{"formula": "PdCd2In", "sg": "F-43m", "xc": "r2SCAN", "root mean square Fermi velocity [10⁵ m/s]": 13.42}
{"formula": "As2GeMg", "sg": "I-42d", "case": "temperature: 300, mass of: Mg, mass: 72.6", "xc": "Boltzmann equation in r2SCAN, with Mg's mass set to 72.6", "r2SCAN Boltzmann-transport lattice thermal conductivity κ_lat at room temperature, averaged over x, y and z, with the mass of one element artificially changed [W/(m·K)]": 11.96, "lattice thermal conductivity along the most conductive direction at room temperature (BTE, r2SCAN, atomic mass of one element changed) [W/(m·K)]": 12.15, "r2SCAN BTE phonon thermal conductivity κph in the direction of poorest heat conduction at room temperature, with one element assigned a different mass [W/(m·K)]": 11.87, "κ_lat anisotropy ratio (max/min) at room temperature from the r2SCAN phonon BTE with mass substitution on a single element": 1.02, "mean phonon thermal conductivity of the isotopically pure crystal at room temperature from the Boltzmann transport equation in r2SCAN, with the mass of one element altered [W/(m·K)]": 12.29, "average frequency-normalised phonon broadening at room temperature from Boltzmann transport in r2SCAN with a modified mass for one element [%]": 0.78}